Computed values

MS2 gives Al substituting for Sn (site 3 of 7) in Sn7Ge3Si4 in Cm (1 in 21) a density of states within about 0.4 eV of the Fermi level of 0.117 states/eV per atom. r2SCAN gives a Ba substitutional on Rb (site 2 of 2) in Rb4KH5 in R-3m (1-in-12 replacement) a substitution energy of 0.26 eV. r²SCAN+rVV10 predicts that a Te substitutional on S (site 2 of 3) in wurtz-stannite Cu2MnSiS4 (1-in-16 replacement) has a substitution energy of 1.63 eV. r2SCAN gives Ti4TaV3N4 in I4mm a density of 6.994 g/cm³, a mean distance to the nearest neighbour of 2.003 Å, a lattice constant a of 4.341 Å, a lattice constant c of 14.64 Å, a mean distance from V to its nearest neighbour of 1.957 Å and a mean distance from Ta to its nearest neighbour of 2.064 Å.